[HSE06 on r2SCAN geometries] melt-quenched amorphous InGaZnO₄ (quench rate 3 K/ps), O atom (bonded to 2 Ga and 1 Zn; to 2 Ga and 2 Zn without the defect; 2.65 Å from the defect) at an O vacancy holding one H (charge -1; as H on metal; the missing O was bonded to 2 In, 1 Ga and 1 Zn; nearest metals In at 1.3 Å, In at 2.1 Å, Ga at 2.3 Å, Zn at 2.7 Å and Ga at 3.4 Å) (remark: such values missed their lab check; a learned potential made the glass; metals trap two of the electrons, and in HSE06 such forms are almost never as stable as charge +1): quadrupole coupling C_Q of ¹⁷O = 4.79 MHz